DFT results

a-InGaZnO4 (low density, 4.75 g/cc), Zn atom (neighbours O at 1.86, 1.95, 1.99 and 2.15 Å; nearest metal In at 2.77 Å; 4.16 Å from the defect) at an O vacancy holding one H (charge 0; as H on metal; the missing O was bonded to 2 In and 1 Ga; nearest metals Ga at 1.7 Å, In at 1.9 Å, Ga at 3.3 Å, In at 3.4 Å and Zn at 3.7 Å) by HSE06 on r2SCAN geometries (remark: not checked against measurements; a learned potential made the glass; the isotropic part lacks core polarization; this form is never the stable one in HSE06) -> ⁶⁷Zn isotropic hyperfine parameter A_iso 6.0 MHz, ⁶⁷Zn HFC tensor principal value of least magnitude 5.6 MHz, intermediate-magnitude principal value of the ⁶⁷Zn hyperfine tensor 6.0 MHz, principal ⁶⁷Zn HFCC (largest in magnitude) 6.5 MHz
CH3OH(ads) → CH2OH(ads) + H(ads) on Mo(110) at a CH2CHCH2 precoverage of 2.7 nm⁻², slab cell with a surface area of 1.12 nm² by harmonic transition-state theory on rev-vdW-DF2 (remark: this method missed its lab check on clean surfaces' barriers; any barrier to entering the layer is left out) -> log10 of the reactive sticking coefficient at 300 °C, neglecting site blocking by the layer -3.9
decomposition of Al(CH3CH(CH2)CH3)2Cl* to Al(CH3CH(CH2)CH3)Cl* and CH3CH(CH2)CH3* on the Al/Rh-terminated (110) surface of RhAl by harmonic transition-state theory on optB88-vdW//rev-vdW-DF2 (remark: the same calculation in rev-vdW-DF2 missed its lab check on barriers) -> log10 of the reverse rate constant in s⁻¹ at 300 °C, per site at unit coverages 7.7, log10 of the probability of reaction per surface impingement from the gas at 300 °C 0.0
corundum (Al2O3), hafnium on the aluminum site (Hf_Al), overall spin moment 1 μB when the defect charge is 0, 0 μB when it is -1 by HSE06 (remark: one vibration describes it poorly; such values missed their lab check) -> Huang–Rhys factor S for relaxation in charge state 0 from the geometry of charge state -1 51, effective vibrational energy ħΩ of the charge 0 state along the 0/-1 configuration coordinate 43 meV, effective vibrational energy ħΩ of the charge -1 state along the 0/-1 configuration coordinate 47 meV, PL FWHM (0 K, hole capture, initial charge -1) 0.66 eV